Calculated properties

Crystal	Symmetry	System	Method	Remark	ΔE_b for hole capture, q = 0 (classical, from potential energy curves along the configuration coordinate) [eV]
monoclinic hafnium oxide	P21/c	carbon-for-oxygen substitution, O site surrounded by 3 Hf atoms averaging 2.08 Å away, m_tot(q = +1) = 1 μB, m_tot(q = 0) = 0 μB, q = 0 not in its ground-state configuration	HISS	it has rearranged away from the named sites; one charge is never the lowest (negative U); the carrier changes its orbital on the way; the host also self-traps holes; from an extrapolated curve; such barriers missed their lab check, and real ones can be far lower	1.87
4H-SiC	P63mc	W on Si's site, on the quasi-cubic site of Si, net spin 1 μB at charge +1 and 2 μB at charge 0	HSE	from an extrapolated curve; such barriers missed their lab check, and real ones can be far lower	1.33